Simulation summary

Zr3Si (space group P42/n) | MACE-MPA-0 (machine-learned potential) | volume: 20 Å³/atom
ordered Ga0.25Al0.75N (space group P3m1), under biaxial strain of -0.5% in the (0001) plane | PBEsol (remark: without LO-TO splitting) | highest zone-center phonon: 811 cm-1